First-principles data

With the RPA on formation and cohesion (on r²SCAN's orbitals), we obtain for Sr$_2$BN$_2$F (space group Pnma, No. 62) a RPA cohesive energy of 5.13 eV atom⁻¹ and an energy of formation from the elements within the RPA of -1.98 eV atom⁻¹.

Calculations on monticellite (calcium magnesium orthosilicate) (space group Pnma, No. 62) with the RPA on formation and cohesion (on r²SCAN's orbitals) yield a RPA cohesive energy of 5.73 eV atom⁻¹ and an energy of formation from the elements within the RPA of -3.27 eV atom⁻¹. When it is measured, the formation enthalpy is -2250 kJ/mol (monticellite, 298 K).

With the RPA on formation and cohesion (on r²SCAN's orbitals), we obtain for CuSbS (space group Pnma, No. 62) a RPA cohesive energy of 3.12 eV atom⁻¹ and an energy of formation from the elements within the RPA of -0.21 eV atom⁻¹.

Calculations on Tc$_3$Re (space group P6$_3$/mmc, No. 194) with the RPA on formation and cohesion (on r²SCAN's orbitals) yield a RPA cohesive energy of 7.18 eV atom⁻¹ and an energy of formation from the elements within the RPA of -0.011 eV atom⁻¹.

With the RPA on formation and cohesion (on r²SCAN's orbitals), we obtain for Ni$_5$Mn (space group Cmmm, No. 65) a RPA cohesive energy of 4.08 eV atom⁻¹.

Calculations on Heusler AlTiCo$_2$ with the RPA on formation and cohesion (on r²SCAN's orbitals) yield a RPA cohesive energy of 4.54 eV atom⁻¹.

Calculations on Zn$_5$TeSe$_4$ (space group I$\bar{4}$m2, No. 119) with the RPA on formation and cohesion (on r²SCAN's orbitals) yield a RPA cohesive energy of 2.55 eV atom⁻¹ and an energy of formation from the elements within the RPA of -0.83 eV atom⁻¹.

With the RPA on formation and cohesion (on r²SCAN's orbitals), we obtain for Re$_2$C (space group P6$_3$/mmc, No. 194) a RPA cohesive energy of 7.71 eV atom⁻¹ and an energy of formation from the elements within the RPA of -0.101 eV atom⁻¹.

With the RPA on formation and cohesion (on r²SCAN's orbitals), we obtain for Sr6Ca7H26 (space group C2/m) a RPA cohesive energy of 2.58 eV atom⁻¹ and an energy of formation from the elements within the RPA of -0.51 eV atom⁻¹.

Calculations on Mg2SiO4 (space group Cmc21) with the RPA on formation and cohesion (on r²SCAN's orbitals) yield a RPA cohesive energy of 5.39 eV atom⁻¹ and an energy of formation from the elements within the RPA of -2.95 eV atom⁻¹. In experiments on Mg2SiO4 (Pnma), the formation enthalpy is -520.53 kcal/mol (298 K).

With the RPA on formation and cohesion (on r²SCAN's orbitals), we obtain for HfBe5 (space group P6/mmm) a RPA cohesive energy of 3.94 eV atom⁻¹ and an energy of formation from the elements within the RPA of -0.221 eV atom⁻¹.

Calculations on LiSnF5 (space group C2/c) with the RPA on formation and cohesion (on r²SCAN's orbitals) yield a RPA cohesive energy of 3.94 eV atom⁻¹.